Computed values

GaInO<sub>4</sub>Zn in P2/m, #10, (H<sub>i</sub> + F<sub>i</sub>) complex, Ga and Zn ordered in rows, charge +1, spin 1/2, about C1 symmetry, nucleus: O with 2 Ga at 1.81 to 2.07 Å and 1 Zn at 2.02 Å, 2.25 Å from the atom with the most spin by hybrid DFT (HSE06) (remark: a lower, rearranged state exists) -> local p-channel spin population (PAW-sphere projection) 0.317 electrons
amorphous Si3N4 with 4.3 NH2 and 4.3 NH per nm², reaction HfI4 → HfI3* + I*, 1.16 nm² cell by ωB97M-V//r2SCAN+rVV10 (remark: r2SCAN+rVV10 missed its lab check on barriers; includes a surface proton's move; its edge-sharing tetrahedra may be unusually reactive; one patch of a glass that a learned potential made; the saddle may be that of another motion; the slab has a lower form) -> activation barrier from the adsorbed state 1.86 eV